We ran ωB97M-V//ωB97X-D3(BJ) on the gas-phase dissociative ionization e⁻ + CoCp(CO)(py) → Co(CO)(py)⁺ + Cp + 2 e⁻ (py: pyridine) (remark: not checked against measurements; the double hybrid and the other functionals disagree; a ground state's spin is unsure) and found that its thermochemical reaction threshold ΔE(0 K) is 8.28 eV. When the gas-phase dissociation MgCp(tBu) → MgCp + tBu is calculated with B2GP-PLYP-D3(BJ)//ωB97X-D3(BJ) (remark: not checked against measurements), the 0 K bond dissociation energy is 2.08 eV. When an N atom (bonded to 2 C and Zr) of intact adsorbed Zr(NEtMe)4 on bare Ru(0001) surface (0.63 nm⁻² coverage) is calculated with PBEsol ΔSCF on r2SCAN+rVV10 geometries (remark: its lab check passed, but had no case like this; the hole is probably overscreened in this small cell; a charge-transfer final state, so the main line may lie higher), the N 1s binding energy (referenced to the Fermi level, calibrated to one measured line) is 397.90 eV. We ran r2SCAN + Kubo-Greenwood on PBEsol geometries on amorphous Ru48Ta12N40 (melt-quenched, atoms at rest) (remark: this method missed its lab check on glasses; some light atoms bonded to each other; a learned potential made the glass) and found that its resistivity at 0 K is 209 μΩ cm. When an O atom (bonded to 1 Ga and 2 Zn; 3.28 Å from the defect) at an O vacancy (charge 0; the missing O was bonded to 1 In and 3 Zn; nearest metals In at 1.8 Å, Zn at 1.9 Å, Zn at 2.1 Å, Zn at 2.7 Å and Zn at 3.7 Å) in amorphous In-Ga-Zn-O (In:Ga:Zn = 5:1:6) is calculated with r²SCAN (remark: not checked against measurements; a learned potential made the glass; with the core hole its sign may differ), the O 1s XPS binding energy shift (initial-state approximation) referenced to the mean of all O sites in the defect-free film is -0.06 eV and the initial-state oxygen 1s core-electron binding energy minus that of the same atom without the defect is 0.23 eV. We ran ωB97X-D3(BJ) on the pre-reaction adduct of WO$_{2}$Cl$_{2}$ and (CH$_{3}$)$_{3}$CNH$_{2}$ on the gas-phase protolysis path yielding WO$_{2}$((CH$_{3}$)$_{3}$CNH)Cl + HCl (singlet spin state) and found that its entropy change from the isolated reactants at 298 K and 1 bar is -180.4 J/(mol K) and its Σq_Hirshfeld (atoms of reactant 1) is -0.32 e. We ran r2SCAN-D4//ωB97X-D3(BJ) on the gas-phase ligand-exchange reaction AlH(CH$_{3}$)$_{2}$ + SiH(CH$_{3}$)$_{3}$ → AlH$_{2}$(CH$_{3}$) + Si(CH$_{3}$)$_{4}$ (remark: not checked against measurements) and found that its ΔH of reaction at 298 K is -0.4 kJ mol⁻¹. We ran HSE06 ΔSCF on an O atom (bonded to 3 Al at 1.76 to 1.92 Å; 2.5 Å from the defect's centre; 3.7 Å into the amorphous Al2O3 from the other interface) at interstitial H (charge -1; 5.4 Å into the amorphous Al2O3 from the interface) in a stack of non-crystalline Al$_{2}$O$_{3}$ layer over a non-crystalline SiO$_{2}$ underlayer (remark: atoms' shifts narrowly missed their lab check; one small model of the interface; includes a wider rearrangement of the stack; atoms move off their sites) and found that its O 1s binding energy shift relative to the average inside the defect-free amorphous Al$_{2}$O$_{3}$ is -0.85 eV. We ran DD-r2SCAN on a pair made of a H interstitial defect and a N-for-O substitution in cubic Sc$_{2}$O$_{3}$ (lowest-energy structure taken separately for each charge) (remark: not checked against measurements) and found that its algebraically smallest eigenvalue of P$_{ij}$, the elastic dipole tensor, in the 0 charge state (positive if the crystal expands) is 1.7 eV, its second-largest principal component of the elastic dipole tensor for charge state 0 (positive if the defect expands the lattice) is 3.4 eV and its largest principal value of the elastic dipole tensor in charge state 0 (positive for lattice expansion) is 6.7 eV. When an O vacancy near the interface of Al2O3 on Si(001) (0.5 Å into the amorphous Al2O3 from interface 2, the lower (001) face of Si against Al2O3, total charge +1, reaction: H in the O vacancy → the vacancy + H on a nearby anion) is calculated with HISS + transition-state theory with a kT/h prefactor (remark: one path at one site in one model; the products have a lower arrangement; not checked against measurements), the common logarithm of the zero-point-corrected back-reaction rate in s⁻¹ at 125 °C is -8.7 and the common logarithm of the zero-point-corrected back-reaction rate in s⁻¹ at 400 °C is 0.4. When Si on B's site next to a vacancy of B in h-BN [P63/mmc] (at the measured lattice, charge -3, spin 1/2, about C1 symmetry, nucleus: Si with 3 N at 1.69 to 1.80 Å, part of the defect and with the most spin) is calculated with r2SCAN on HSE06 geometries (remark: the isotropic part lacks core polarization), the isotropic hyperfine constant a(²⁹Si) is -748 MHz and the anisotropic ²⁹Si hyperfine constant b (A∥ = a + 2b) is -58.1 MHz. We ran r2SCAN-D4/SMD//B3LYP-D4 with no outer waters on the displacement of one H$_{2}$O from [Ce(C$_{2}$O$_{4}$)(H$_{2}$O)$_{6}$]²⁺(aq) by C$_{2}$O$_{4}$²⁻(aq) to form [Ce(C$_{2}$O$_{4}$)$_{2}$(H$_{2}$O)$_{5}$](aq) (ligand, in any protonation state: oxalate) (remark: the same calculation in ωB97M-V/SMD missed its lab check; the method's mean absolute error on like measurements is 10.1 log units) and found that its common logarithm of the equilibrium binding constant at 25 °C is 20.6. We ran HSE06-D3(BJ)//r2SCAN+rVV10 on the reaction Zn(C2H5)2(g) + H* → ZnC2H5* + C2H6(g) (exchange with a surface group; the molecule's C atom bonds to the surface group's H atom, and the rest of the molecule stays on the surface) at a surface In atom on H-covered InN(0001) surface (0.75 ML H coverage, 1.30 nm² surface cell) (remark: not checked against measurements) and found that its reactant adsorption energy (negative if bound) is -1.27 eV and its net reaction energy including product desorption, from separated reactants to separated products is -1.55 eV. We ran transition-state theory on r2SCAN+rVV10 with RPBE's prefactor on a single Pt adatom at an A step (with a square microfacet) of Ni(111) (remark: this method missed its lab check on barriers) and found that its hopping rate per path along the step edge, at its foot, at 25 °C is 62 s⁻¹, its hopping rate per path along the step edge, at its foot, at 100 °C is 8400 s⁻¹, its hopping rate per path along the step edge, at its foot, at 250 °C is 2.3e+06 s⁻¹ and its hopping rate per path along the step edge, at its foot, at 400 °C is 5.1e+07 s⁻¹. When a 2-atom Mg cluster on TiN(111), with a full layer of F in the places of the next N (unreacted with the surface) is calculated with r2SCAN+rVV10 (remark: this method missed its lab check; an idealized termination), the energy difference between heaped or upright and flat-lying structures (former minus latter) is -0.07 eV. We ran HSEsol on a pair made of a S-for-N substitution and a Cd-for-Ga substitution in wurtzite GaN (lowest-energy structure taken separately for each charge) (remark: not checked against measurements) and found that its lowest eigenvalue of the elastic dipole tensor in charge state +1, with the Fermi level at the VBM (positive for lattice expansion) is 23.0 eV, its median eigenvalue of P$_{ij}$ for q = +1 and E$_{F}$ = E$_{v}$ (positive = lattice expansion) is 25.0 eV and its maximum eigenvalue of the elastic dipole tensor P$_{ij}$ for q = +1 and E$_{F}$ = E$_{VBM}$ (positive = expansive) is 28.2 eV. When an N atom (in a molecule with no bond to the surface; bonded to 2 H and C; accepting an H bond from O, donating an H bond to O) of intact adsorbed BuNH2 on (2×1)-reconstructed Si(100) surface with one Si–OH and one Si–H per dimer, all Si–OH on the same side of the row (0.85 nm⁻² coverage) is calculated with HSE06 ΔSCF on r2SCAN+rVV10 geometries (remark: the surface is metastable, as it has a lower form), the N 1s binding energy (referenced to the vacuum level of the adsorbate-free surface, calibrated to one measured line) is 403.67 eV. We ran r2SCAN ΔSCF on r2SCAN+rVV10 geometries on a C atom (bonded to N and 3 C) of intact adsorbed Ta(NtBu)(NEt2)3 on a-Al$_{2}$O$_{3}$ (7.2 OH/nm²) (0.45 nm⁻² coverage) (remark: its lab check passed, but had no case like this; one small patch, and a learned potential made the glass; the surface is metastable, as it has a lower form; at best metastable, as a reacted form is lower) and found that its C 1s binding energy (referenced to the vacuum level of the adsorbate-free surface, calibrated to one measured line) is 290.31 eV. We ran r2SCAN+rVV10 on the etch step (*NH)2(*O)Si(OH) + HF(g) + NH3(g) → (*NH)2(*O)SiF + H2O(g) + NH3(g) (HF replacing OH, with NH3 as the proton's relay) on amorphous Si$_{2}$N$_{2}$O terminated with 1.7 NH$_{2}$, 3.4 OH and 3.4 NH groups per nm² (cleavage of the 1.62 Å bond of the Si initially coordinated by O at 1.62 and 1.66 Å and N at 1.70 and 1.73 Å, cell area 1.18 nm²) (remark: this method missed its lab check on barriers; a higher saddle may lie on the way; a proton is already shared or passed in the adsorbed state; its edge-sharing tetrahedra may be unusually reactive; one patch of a glass that a learned potential made; one site of one small amorphous model; the saddle covers only a later part of the step; the surface is metastable, as it has a lower form) and found that its activation barrier relative to the adsorbed reactants is 1.41 eV and its overall energy barrier (largest increase from any state to a subsequent one, including desorption) is 1.58 eV. When N on O's site near the interface of amorphous SiO2 on amorphous InGaZnO4 (1.1 Å into the amorphous InGaZnO4 from interface 2) is calculated with TASK (remark: one site in one model; a metastable level in HSE06; the glass itself may hold the carrier; the same calculation in HSE06 missed its lab check), the E(0/-1) − E$_{V}$, with E$_{V}$ of amorphous InGaZnO$_{4}$ is 0.33 eV. We ran r2SCAN+rVV10//rev-vdW-DF2 on BH adsorbed on the Ir(100) surface (remark: the same calculation in rev-vdW-DF2 missed its lab check) and found that its E$_{f}$ (vs. BH$_{3}$(g), H$_{2}$(g)) is -2.86 eV. We ran r²SCAN on an O atom (bonded to 3 Ga; 3.02 Å from the defect) at an O vacancy holding one H (charge +1; as H on metal; the missing O was bonded to 2 Ga and 1 Zn; nearest metals Ga at 1.6 Å, Zn at 2.3 Å, Ga at 2.8 Å, Ga at 2.8 Å and Ga at 3.2 Å) in Ga-Zn-O in the amorphous phase (Ga:Zn at. ratio 5:1) (remark: not checked against measurements; a learned potential made the glass; without the cell's charged background, about 0.2 eV higher per unit of positive charge; with the core hole its sign may differ) and found that its O 1s XPS binding energy shift (initial-state approximation) referenced to the mean of all O sites in the defect-free film is 0.39 eV and its initial-state oxygen 1s core-electron binding energy minus that of the same atom without the defect is 0.12 eV. We ran PBEsol on r2SCAN+rVV10 geometries on a short-circuited TiN(111)/HfO$_{2}$(001)/TiN(111) capacitor with a polar Pca2_1 film and Ti-terminated electrodes (8 cation planes thick, rock-salt TiN strained to fit the film, abrupt single-domain model, polarization counted from cubic fluorite, with 1/2 O removed and 1/2 N added for each outermost cation at its top interface) (remark: not checked against measurements) and found that its energy difference between polarization states (up minus down) is -0.11 J m⁻². When H_i near the a-La$_{2}$O$_{3}$/a-SiO$_{2}$ interface (1.6 Å into the amorphous La$_{2}$O$_{3}$ layer from interface #2, charge-+1 geometry bonded to 1 La + 1 O, charge--1 geometry bonded to 4 La, E$_{F}$ at a-La$_{2}$O$_{3}$ VBM, against the H$_{2}$ molecule) is calculated with HISS (remark: one site in one model; not checked against measurements), the formation energy of the +1 charge state is -3.94 eV. When an O atom (bonded to H and C, and to Cu of the surface; donating an H bond to O) of intact adsorbed hexafluoroacetylacetone (enol) on bare Cu(100) (coverage 0.99 per nm²) is calculated with r2SCAN ΔSCF on r2SCAN+rVV10 geometries (remark: not checked against measurements), the core-level O 1s binding-energy shift (relative to O bonded to H and C in gaseous Hhfac, after adding the adsorbate-free surface's work function) is -3.39 eV, the initial-state part of the O 1s shift (relative to O bonded to H and C in gaseous Hhfac, after adding the adsorbate-free surface's work function) is -0.75 eV and the final-state (screening) part of the O 1s shift (relative to O bonded to H and C in gaseous Hhfac, after adding the adsorbate-free surface's work function) is -2.64 eV. We ran r2SCAN on r2SCAN+rVV10 geometries on a C atom (bonded to 3 H and C) of intact adsorbed EtCOOH on hydroxylated anatase TiO2(001), with 4.7 terminal OH per nm² (coverage 0.78 per nm²) (remark: the real surface's full reconstruction is left out) and found that its ground-state Bader charge of C is 0.03 e, its Bader charge of C with the core hole (hole charge included) is -1.08 e and its adsorbate's uptake of Bader electrons in response to core ionisation (overstates the charge transfer) is 0.10. When the reaction Co(acac)2* → Co(CH3C(O)CHC(CH2)O)(acac)* + H* on Co/Si-terminated CoSi(100) precovered with 3.8 I per nm² (1.56 nm² cell, acac: acetylacetonate) is calculated with RPBE//rev-vdW-DF2 (remark: the barrier may be too high, as the path starts above the reactants' lowest state; the search may have missed a lower arrangement of the layer), the transition-state energy relative to the gas-phase reactant is 2.96 eV and the coverage-induced shift of the transition-state energy from its clean-surface value, both relative to the gas phase is 2.33 eV. We ran r2SCAN on HSE06 geometries on a Se-for-O substitution in monoclinic HfO$_{2}$ (charge +3, spin 1/2, on the O site with 3 Hf at a mean 2.08 Å, about C1 symmetry, nucleus: O with 1 Se at 1.98 Å and 3 Hf at 2.13 to 2.24 Å, 1.98 Å from the atom with the most spin) (remark: this charge is never the stable one) and found that its quadrupolar coupling constant χ of oxygen-17 is -5.37 MHz and its ∫(ρ↑ − ρ↓) dV over the atom's Voronoi cell is 0.091 electrons. When bond cleavage in HCOOH* to yield HCOO* and H* on Mo(110) with an acetylacetonate adlayer of 2.3 ligands nm⁻² (1.75 nm² cell, acac: acetylacetonate) is calculated with optB88-vdW//rev-vdW-DF2 (remark: the same calculation in rev-vdW-DF2 missed its lab check on clean surfaces' barriers; the layer has a lower arrangement that the search missed), the intrinsic activation energy of the surface step, from the adsorbed reactant is 0.62 eV and the E$_{a}$ of the reverse step, with the products adsorbed apart as the reference is 1.50 eV. When the aqueous cleavage of the Si-N bond of Si(NH2)(OH)2-NH2 (a cluster model of silicon nitride) by HO2⁻ (keeping its O-O bond) (3 further explicit waters, etchant at 1 mol/L, associative path) is calculated with ωB97M-V/SMD//B3LYP-D4 (remark: this method missed its lab check; ωB97M-V's Si-N barriers are far below those from measured etch rates), the electronic part (gas phase) of the Gibbs activation barrier at 25 °C is -96.2 kJ mol⁻¹, the continuum solvation contribution to ΔG‡ at 25 °C is 63.6 kJ mol⁻¹, the contribution of the zero-point energy change to the free energy of activation at 25 °C is 9.6 kJ mol⁻¹, the thermal enthalpy correction to ΔG‡ (excluding ZPE) at 25 °C is -5.1 kJ mol⁻¹ and the −TΔ‡S (25 °C) is 61.0 kJ mol⁻¹. When the band of the W-O stretch of O bonded to Hf and three W (the 3rd highest in wavenumber of 3 such; one mode per cell) at the reacting site after the step HfCl4 → HfCl3* + Cl* on W(110), with half a layer of O in threefold hollows (2×1) (1.1 nm² cell) is calculated with GGA-PBEsol (remark: not checked against measurements; the product may have lower forms), the infrared intensity per cell for polarization perpendicular to the surface is 0.1 km/mol. We ran transition-state theory on r2SCAN+rVV10 on one adsorbed Nb atom on the bare (100) surface of TaC (remark: this method missed its lab check on barriers) and found that its single-path hopping rate in the most favorable direction at 25 °C is 2e+07 s⁻¹, its single-path hopping rate in the most favorable direction at 100 °C is 2e+08 s⁻¹, its single-path hopping rate in the most favorable direction at 250 °C is 2.6e+09 s⁻¹ and its single-path hopping rate in the most favorable direction at 400 °C is 1.1e+10 s⁻¹.